First-principles data

ordered In0.5Ga0.5P0.5As0.5 (R3m)
functional: RPBE
theoretical gap between filled and empty levels: 0.067 eV